| Crystal | Space group | System | experimental value | Functional | Remark | Result |
|---|---|---|---|---|---|---|
| Au3Co | Pm-3m, #221 | - | - | PBEsol | not the ground state | heat of formation 0.25 eV/atom |
| SnTiSe4 | C2/m, #12 | freestanding sheet, 3L | - | PBEsol | - | DOS within ~0.2 eV of EF 0.261 states/eV per atom |
| (10-11) Pt4Os surface | R-3m, #166 | 4.8 Å thick | - | PBEsol | - | specific surface energy 2.21 J/m² |
| (110) 3C-silicon carbide surface | F-43m, #216 | film thickness: 9.2 Å, termination: H | - | rVV10 | - | ionization potential (IP) 5.27 eV |
| AlInO3 | R3c, #161 | - | - | MACE-MPA-0 (machine-learned potential) | - | bulk modulus B0 167 GPa |
| ordered Hf0.5Ti0.5O2 | C2/m, #12 | - | Hf0.5Ti0.5O2 (orthorhombic, Pbcn): optical gap 3.42 eV (nanostructure, nanocrystalline sputtered film, allowed indirect transition, optical transmission) | B3LYP | - | calculated band gap 5.04 eV |
| CuPt-type GaAs0.5Sb0.5 | - | - | - | optB88-vdW | doubtful | DOS within ~0.2 eV of EF 0.030 states/eV per atom |
| RhRu3 | Pmmn, #59 | - | - | PBE | without LO-TO splitting | ω_max(Γ) 246 1/cm |
| (100) silica surface | Pna21, #33 | 5.1 Å thick | SiO2 (phase not stated): mean surface energy 0.307 J/m² (silica) | non-SCC DFTB (tight binding) | - | specific surface energy 0.92 J/m² |
| (100) Ni3Fe2 surface | C2/m, #12 | 3.5 Å thick | - | r2SCAN | - | magnetic moment 1.68 Bohr magnetons per atom |
| (010) Ge5Si surface | Imm2, #44 | film thickness: 6.1 Å, termination: H | - | PBE | - | conduction band minimum below the vacuum level 3.52 eV |
| (110) ordered Mg0.5Cd0.25Zn0.25O surface | P4mm, #99 | 11.1 Å thick | - | PBE | - | ionization potential (IP) 4.73 eV |
| ordered InSe0.5S0.5 | P3m1, #156 | freestanding sheet, 3L | - | HSE06@PBE | - | calculated lowest direct band-gap energy E_dir 1.588 eV |
| zincblende indium arsenide | - | neutral arsenic vacancy (V_{As}), 32-atom supercell, As-rich conditions | - | PBEsol | doubtful: it includes the strain energy of another functional's geometry | energy of formation 2.27 eV |
| NbTiC2 | R-3m, #166 | - | - | r2SCAN | - | cell volume per atom 10.7 Å³/atom |
| reidite (ZrSiO4) | I41/a | (001) surface, 7.8 Å film | - | PBE | doubtful: it includes the strain energy of another functional's geometry | specific surface energy 0.79 J/m² |